Computed values

Q: What does r2SCAN+rVV10 give for lanthanum and tungsten co-doped tetragonal-phase HfO₂ (P42/nmc), at 12.5% and 6.25% of cation sites, respectively (cell and ions relaxed to zero stress, single Hf₂₆La₄W₂O₆₄ SQS cell) (remark: the tetragonal cell is distorted, and is tetragonal only on average)?
A: The mass density is 9.779 g/cc and the effective polar vibrational mode frequency is 227 cm^-1.

Q: What does r2SCAN+rVV10 give for wurtzite GaN with 8.33% Y on the cation sublattice ((0001) film, ε_xx = ε_yy = -3%, single SQS cell (Ga₄₄Y₄N₄₈))?
A: The mass density is 6.266 g/cc, the effective polar phonon frequency (⊥ c) is 567 cm^-1 and the effective polar-mode frequency along the c-axis is 537 cm^-1.

Q: What does GGA-PBEsol give for randomly placed Al atoms on Re sites in Re2Al (I4/mmm) (6.2 per 100 lattice sites, or 9% of the Re sites)?
A: The ρ is 14.4 g/cc and the volumetric strain with respect to the ideal crystal with an equal number of sites (error bar of at least 0.5 percentage points) is 0.5 %.

Q: What does r2SCAN+rVV10 give for polar Pca2₁ Hf₀.₅Zr₀.₅O₂ containing Lu on 6.25% of cation sites together with compensating O-site vacancies on 1.56% of O sites ((111) film, ε_xx = ε_yy = 0%, single SQS cell (Hf₁₅Zr₁₅Lu₂O₆₃))?
A: The mass density is 8.304 g/cc and the effective polar vibrational mode frequency is 305 cm^-1.

Q: What does r2SCAN+rVV10 give for Er-doped monoclinic Hf₀.₅Zr₀.₅O₂ (P21/c) with Er on 18.8% of cation sites and charge-compensating vacancies on 4.69% of O sites (cell and ions relaxed to zero stress, single Hf₁₃Zr₁₃Er₆O₆₁ SQS cell)?
A: The mass density is 8.011 g/cc and the effective polar vibrational mode frequency is 337 cm^-1.

Q: What does r2SCAN+rVV10 give for t-Hf₀.₅Zr₀.₅O₂:Sr (P42/nmc) with 6.25% Sr on the cation sublattice and 3.12% charge-compensating V_O on the O sublattice (in-plane lattice fixed to the polar phase's (111) plane at 0% biaxial strain, most stable orientation of this phase, one Hf₁₅Zr₁₅Sr₂O₆₂ special quasirandom structure) (remark: the tetragonal cell is distorted, and is tetragonal only on average)?
A: The mass density is 7.973 g/cc and the effective polar vibrational mode frequency is 243 cm^-1.

Q: What does GGA-PBEsol give for randomly distributed Pd vacancies in palladium silicide (P6̄2m, no. 189) (concentration 18% on the palladium sublattice, 12.2 per 100 sites overall) (remark: a cell changed shape, which a film might not allow)?
A: The ρ is 8.58 g/cc and the volumetric strain with respect to the ideal crystal with an equal number of sites (error bar of at least 0.5 percentage points) is -6.0 %.

Q: What does r2SCAN+rVV10 give for polar Pca2₁ HfO₂ containing Al on 12.5% of cation sites together with compensating O-site vacancies on 3.12% of O sites ((111) film, ε_xx = ε_yy = -2%, single SQS cell (Hf₂₈Al₄O₆₂)) (remark: a more distorted form of the stress-free polar phase is lower)?
A: The mass density is 9.909 g/cc and the effective polar vibrational mode frequency is 292 cm^-1.

Task: estimate the r2SCAN+rVV10 result for t-ZrO₂:Ca (P42/nmc) with 3.12% Ca on the cation sublattice and 1.56% charge-compensating V_O on the O sublattice (cell and ions relaxed to zero stress, single Zr₃₁CaO₆₃ SQS cell).
Answer: mass density 5.982 g/cc and effective polar vibrational mode frequency 214 cm^-1

Q: What does r2SCAN+rVV10 give for wurtzite ZnO with 16.7% Mg on the cation sublattice ((0001) film, ε_xx = ε_yy = -3%, single SQS cell (Zn₄₀Mg₈O₄₈))?
A: The mass density is 5.451 g/cc, the effective polar phonon frequency (⊥ c) is 437 cm^-1 and the effective polar-mode frequency along the c-axis is 441 cm^-1.

Q: What does r2SCAN+rVV10 give for wurtzite Al₀.₆₇Sc₀.₃₃N with 16.7% Ga on the cation sublattice (cell and ions relaxed to zero stress, single Al₂₄Sc₁₆Ga₈N₄₈ SQS cell)?
A: The mass density is 3.844 g/cc, the effective polar phonon frequency (⊥ c) is 594 cm^-1 and the effective polar-mode frequency along the c-axis is 485 cm^-1.

Task: estimate the rev-vdW-DF2 result for solid Ru(C12H12) (C12H12 has SMILES c1c[cH-]c(CCc2ccc[cH-]2)c1) (molecular crystal, space group Pbca, 8 formula units per primitive cell, hypothetical packing copied from the Fe analogue).
Answer: density 1.865 g/cc, smallest lattice constant 7.594 Å, second-longest unit-cell edge 12.322 Å and max(a, b, c) 19.588 Å

Q: What does GGA-PBEsol give for randomly placed F atoms on Ru sites in RuAl (Pm-3m) (2.8 defects per 100 lattice sites, i.e. 6% of the Ru sublattice) (remark: many defects may have changed form on relaxing)?
A: The ρ is 7.72 g/cc and the volumetric strain with respect to the ideal crystal with an equal number of sites (error bar of at least 0.5 percentage points) is 0.7 %.

Task: estimate the r2SCAN+rVV10 result for Zn-doped monoclinic ZrO₂ (P21/c) with Zn on 3.12% of cation sites and charge-compensating vacancies on 1.56% of O sites (in-plane lattice fixed to the polar phase's (111) plane at +2% biaxial strain, most stable orientation of this phase, one Zr₃₁ZnO₆₃ special quasirandom structure).
Answer: mass density 5.962 g/cc and effective polar vibrational mode frequency 335 cm^-1

Q: What does rev-vdW-DF2 give for solid Cu(C10H11O2)2 (C10H11O2 has SMILES CC(C)c1cccc([O-])c(=O)c1) (molecular crystal, space group P21/c, Z = 2 in the primitive cell)?
A: The density is 1.502 g/cc and the cell edge length parallel to the unique axis is 6.819 Å.

Task: estimate the GGA-PBEsol result for randomly placed interstitial C atoms in CoSi2 (Fm-3m) (2.9 per 100 lattice sites, begun on the site that a DFT search chose) (remark: the interstitials may not be on their most stable site).
Answer: ρ 5.02 g/cc and volumetric strain with respect to the ideal crystal with an equal number of sites (error bar of at least 0.5 percentage points) 2.4 %

Task: estimate the r2SCAN+rVV10 result for Al/Ta co-substituted Pca2₁ HfO₂ (Al on 3.12% of cation sites, Ta on 3.12% of cation sites) (cell and ions relaxed to zero stress, single Hf₃₀AlTaO₆₄ SQS cell).
Answer: mass density 10.390 g/cc and effective polar vibrational mode frequency 308 cm^-1

Task: estimate the r2SCAN+rVV10 result for t-Hf₀.₅Zr₀.₅O₂:Ca (P42/nmc) with 3.12% Ca on the cation sublattice and 1.56% charge-compensating V_O on the O sublattice (in-plane lattice fixed to the polar phase's (001) plane at -2% biaxial strain, most stable orientation of this phase, one Zr₁₆Hf₁₅CaO₆₃ special quasirandom structure).
Answer: mass density 8.131 g/cc and effective polar vibrational mode frequency 192 cm^-1

Q: What does r2SCAN+rVV10 give for wurtzite GaN with 33.3% In on the cation sublattice ((0001) film, ε_xx = ε_yy = -3%, single SQS cell (Ga₃₂In₁₆N₄₈))?
A: The mass density is 6.805 g/cc, the effective polar phonon frequency (⊥ c) is 550 cm^-1 and the effective polar-mode frequency along the c-axis is 530 cm^-1.

Task: estimate the GGA-PBEsol result for Ru₆₅B₃₅ as a non-crystalline solid (generated by melt quenching) (remark: a learned potential made the glass).
Answer: mass density 10.4 g/cc

Q: What does r2SCAN+rVV10 give for 6.25 cat.% Gd + 3.12 cat.% Ge co-doped tetragonal ZrO₂ (P42/nmc) with compensating O vacancies on 1.56% of O sites (cell and ions relaxed to zero stress, single Zr₂₉Gd₂GeO₆₃ SQS cell)?
A: The mass density is 6.215 g/cc and the effective polar vibrational mode frequency is 247 cm^-1.

Q: What does rev-vdW-DF2 give for solid C3H9B3Cl3N3 (SMILES CN1B(Cl)N(C)B(Cl)N(C)B1Cl) (molecular crystal, space group P-1, 4 formula units per primitive cell)?
A: The density is 1.625 g/cc and the frequency of the lowest optical mode at the Γ point is 25 cm^-1.

Task: estimate the r2SCAN+rVV10 result for t-ZrO₂:Zn (P42/nmc) with 6.25% Zn on the cation sublattice and 3.12% charge-compensating V_O on the O sublattice (cell and ions relaxed to zero stress, single Zr₃₀Zn₂O₆₂ SQS cell).
Answer: mass density 5.992 g/cc and effective polar vibrational mode frequency 226 cm^-1

Task: estimate the rev-vdW-DF2 result for solid In(iPr-amd)3 (molecular crystal, space group R3, 1 formula unit per primitive cell, an ordered model of a disordered crystal).
Answer: density 1.279 g/cc, lattice constant a 15.756 Å, lattice constant c 9.754 Å and frequency of the lowest optical mode at the Γ point 45 cm^-1